Q: What does PBEsol give for rhombohedral Ba2OsBiO6 (space group R-3, #148) (uniaxial strain ∥ [1-100]: -1.5%) (remark: not the ground state)?
A: The largest local spin magnetic moment μ_spin is 1.502 μ_B.